Formula; Symmetry; Functional; V/N [Å^3/atom]
tetragonal HfGeSi4N8; I-4; DFT (PBEsol); 10.7